Simulation summary

r²SCAN run on tetragonal ZrOS (P4/nmm) finished: unit-cell parameter a = 3.601 angstrom, c lattice constant = 6.376 angstrom
GGA-PBEsol run on Mg3P2 (P-3m1) finished: unit-cell parameter a = 4.137 angstrom, c lattice constant = 6.481 angstrom
GGA-PBE run on half-Heusler TiPtGe (F-43m), Bi substituting for Ge, 1 in 8 finished: unit-cell parameter a = 6.042 angstrom, mean dopant-site bond length (CN = 4) = 2.716 angstrom, per-atom volume change ΔV/V0 = 2.746 %
PBE+D3(BJ) run on BrSSb (Pnma, No. 62), Pb_Sb, 12.5% Pb doping finished: unit-cell parameter a = 8.264 angstrom, unit-cell edge length b = 3.935 angstrom, c lattice constant = 9.679 angstrom, mean dopant-site bond length (CN = 5) = 2.941 angstrom, per-atom volume change ΔV/V0 = 0.663 %